r²SCAN's bands with HSE06+D3's correction to the gap (with spin-orbit coupling) predicts that BiB3O3S3 (R3) (temperature: 300, carriers: electrons, doping: 19) has a bandgap calculated with spin–orbit coupling (SOC) of 1.54 eV.

HSE06, changed by as much as spin-orbit coupling changes PBE's gives NbI3Br (P21/c, no. 14) (gap: HSE06, wavelength: 589, thickness: 500) a bandgap calculated with spin–orbit coupling (SOC) of 1.23 eV.

HSE06, changed by as much as spin-orbit coupling changes PBE's gives HgRb2Te2 (Ibam, no. 72) (gap: HSE06, wavelength: 589, thickness: 500) a bandgap calculated with spin–orbit coupling (SOC) of 1.86 eV.